Calculated properties

Calculations on interstitial H near the SiO<sub>2</sub>/Si(110) interface (interface 1, 1.5 Å deep in Si, 2 bonded Si neighbours when charged +1, 1 when charged -1) with HSE06 (remark: one site in one model; shallow levels aren't counted; its depth differs with its charge) yield an equilibrium charge state at E<sub>F</sub> = E<sub>VBM</sub> of Si of 1 e and a stable charge state at the Si CBM of -1 e. Calculations on a Si dangling bond (three Si back bonds) near the interface of Al<sub>2</sub>O<sub>3</sub>/SiO<sub>2</sub>/Si(001) (bottom interface Si(001)/SiO<sub>2</sub>, no. 4, 0.7 Å on the Si side) with HISS (remark: one site in one model; shallow levels aren't counted) yield an equilibrium charge state at E<sub>F</sub> = E<sub>VBM</sub> of Si of 1 e and a stable charge state at the Si CBM of -1 e. Calculations on interstitial H near the Si<sub>3</sub>N<sub>4</sub>/Si(001) interface (0.3 Å into the Si from interface 2, bonded to 1 N at charge +1, bonded to 1 N at charge -1) with r2SCAN (remark: one site in one model; shallow levels aren't counted; the H stays a proton, with its electrons on the stack's own atoms) yield an equilibrium charge state at E<sub>F</sub> = E<sub>VBM</sub> of Si of 1 e and a stable charge state at the Si CBM of 0.00 e. With TASK, we obtain for an O vacancy near the interface of Hf<sub>0.5</sub>Zr<sub>0.5</sub>O<sub>2</sub>/SiO<sub>2</sub> on Si(001) (3.7 Å into the amorphous Hf0.5Zr0.5O2 from interface 3, the second interface of SiO2 with Hf0.5Zr0.5O2, at a site bonded to 2 Hf + 1 Zr) (remark: one site in one model; shallow levels aren't counted; a lower structure may be missing) an equilibrium charge state at E<sub>F</sub> = E<sub>VBM</sub> of Si of 2 e and a stable charge state at the Si CBM of 0.00 e. Calculations on a threefold-coordinated Si atom (Si_3≡Si•) near the interface of La-doped HfO<sub>2</sub>/SiO<sub>2</sub> on Si(001) (bottom interface Si(001)/SiO<sub>2</sub>, no. 4, 0.7 Å on the Si side) with HSE06 (remark: one site in one model; shallow levels aren't counted) yield an equilibrium charge state at E<sub>F</sub> = E<sub>VBM</sub> of Si of 1 e and a stable charge state at the Si CBM of -1 e. Calculations on interstitial H near the Si<sub>4</sub>O<sub>5</sub>N<sub>2</sub>/Si(001) interface (interface 1, 2.4 Å deep in Si, 2 bonded Si neighbours when charged +1, 1 when charged -1) with r2SCAN (remark: one site in one model; shallow levels aren't counted; its depth differs with its charge) yield an equilibrium charge state at E<sub>F</sub> = E<sub>VBM</sub> of Si of 1 e and a stable charge state at the Si CBM of -1 e. Calculations on an O vacancy near the HfO<sub>2</sub>-on-Si(001) interface after N addition to the defect (0.3 Å into the amorphous HfO2 from interface 1, the upper (001) face of Si against HfO2) with TASK (remark: one site in one model; shallow levels aren't counted; includes a wider rearrangement of the stack) yield an equilibrium charge state at E<sub>F</sub> = E<sub>VBM</sub> of Si of 1 e and a stable charge state at the Si CBM of -1 e. With TASK, we obtain for near-interface Si dangling bond (back bonds: 2 Si, 1 O) in Al<sub>2</sub>O<sub>3</sub> on Si(001) (distance from interface 1 0.6 Å, within Si, upper (001) face adjoining Al<sub>2</sub>O<sub>3</sub>) (remark: one site in one model; shallow levels aren't counted) an equilibrium charge state at E<sub>F</sub> = E<sub>VBM</sub> of Si of 1 e and a stable charge state at the Si CBM of -1 e. With HSE06, we obtain for threefold-coordinated Si atom bonded to two Si and one O, close to the interface of ZrO<sub>2</sub>/SiO<sub>2</sub> on Si(001) (bottom interface Si(001)/SiO<sub>2</sub>, no. 4, 0.5 Å on the Si side) (remark: one site in one model; shallow levels aren't counted) an equilibrium charge state at E<sub>F</sub> = E<sub>VBM</sub> of Si of 1 e and a stable charge state at the Si CBM of -1 e. With r2SCAN, we obtain for the •Si≡Si3 defect near the Si<sub>2</sub>N<sub>2</sub>O/Si(001) interface (d<sub>int</sub> = 1.0 Å (in Si, from interface #2)) (remark: one site in one model; shallow levels aren't counted) an equilibrium charge state at E<sub>F</sub> = E<sub>VBM</sub> of Si of 0.00 e and a stable charge state at the Si CBM of -1 e.